Simulation summary

Calculations on SrP<sub>2</sub>O<sub>6</sub> (space group No. 5) (compare: structure) with DFT (LDA) yield a calculated LDA band gap of 5.48 eV. In experiments on SrP2O6 (amorphous), the optical gap is 6.8 eV (metaphosphate glass, thin sample, edge at 180 nm, VUV transmission edge). Calculations on Ti2WC3 (space group P63/mmc) with DFT (r2SCAN) yield a magnetization M of 0.00 μB per atom. Calculations on La2W3Mo2N9 (space group P4/mmm) with DFT (r2SCAN) yield a formation enthalpy of -0.93 eV/atom. Calculations on LuI<sub>3</sub> (space group No. 148) with DFT (PBE) yield a volume of 48.5 Å³/atom.